formula  symmetry  method  remark  result
ZrTiTe4  C2/m  r²SCAN+rVV10  metallic, and in good metals electrons carry most of the heat  ratio of bulk modulus to shear modulus 1.45; P-wave velocity VP 2.99 km/s; shear wave velocity 1.79 km/s; Debye velocity 1.98 km/s; Debye temperature 192 K; minimum lattice thermal conductivity κ_min 0.39 W/m·K
Sr3TaO6  C2/m, No. 12  r2SCAN meta-GGA  -  E_f -3.0 eV per atom
Fr2ZnPb  Cmcm, No. 63  r2SCAN meta-GGA  -  electron occupation of the 3d subshell per zinc atom 10; normalized first moment of the occupied Zn 3d projected density of states about the VBM -7.13 eV; electron occupation of the 6s subshell per lead atom 1.8; normalized first moment of the occupied Pb 6s projected density of states about the VBM -8.02 eV; electron occupation of the 6p subshell per lead atom 3.9; normalized first moment of the occupied Pb 6p projected density of states about the VBM -1.09 eV
La2AgGa3Al4  P-4m2, No. 115  r2SCAN meta-GGA  -  hyperbolic bandwidth 0.00 eV; avg. Im ε_inter for λ from 800 to 2500 nm 47
CsRbGeBr4  I4mm, No. 107  HSE06 hybrid DFT  -  computed energy band gap 1.6 eV
Mn2FeN2  I4/mmm, No. 139  r2SCAN meta-GGA  -  mean Bader effective charge QB of Mn 1.32 e; mean Bader effective charge QB of Fe 0.54 e; mean Bader effective charge QB of N -1.58 e
Ca3MgIn2  Cmmm, No. 65  r2SCAN meta-GGA  -  bare intraband plasma frequency ħω_p 5.46 eV; lowest principal unscreened plasma frequency 5.30 eV; −ε1/ε2 at 633 nm 0.25; solar-weighted absorptance of an optically thick sample 36 %; visible transmittance T_vis at a film thickness of 10 nm 30 %; avg. Im ε_inter for λ from 800 to 2500 nm 12
Th5GeSb4  I4/m, No. 87  r²SCAN+rVV10  -  absolute value of eQV_zz/h at the antimony nucleus 35.3 MHz; highest-frequency Sb NQR line 10.6 MHz